First-principles data

formula  system  method  remark  result
low-cristobalite SiO2(101) (single-silanol coverage: 4.9 nm⁻²)  band of the rock of CH3 bonded to N (the 3rd highest in wavenumber of 3 such; 2 modes per cell) at the reacting site before the step O-Hf(C5H5)(NMe2)(OH)* + H2O → O-Hf(C5H5)(OH)2* + HNMe2 (earlier: HfCp(NMe2)3 binds at O-H and loses NMe2 as HNMe2, then H2O replaces the grafted group's NMe2 with OH, releasing HNMe2), 1.6 nm² cell  r2SCAN+rVV10  such values missed their lab check in r2SCAN+rVV10  harmonic wavenumber of the lowest mode in the band 1077 cm⁻¹; harmonic wavenumber of the highest mode in the band 1103 cm⁻¹
gaseous SbCl3(SMe2)  name: trichloro(dimethyl sulfide)antimony  binary-encounter-Bethe (BEB) theory on Hartree-Fock orbitals with an ωB97M-V threshold  not checked against measurements  total electron-impact ionization cross section at 10 eV 0.217 Å²; total electron-impact ionization cross section at 12 eV 0.802 Å²; total electron-impact ionization cross section at 15 eV 3.33 Å²; total electron-impact ionization cross section at 20 eV 8.71 Å²; total electron-impact ionization cross section at 30 eV 16.0 Å²; total electron-impact ionization cross section at 50 eV 21.7 Å²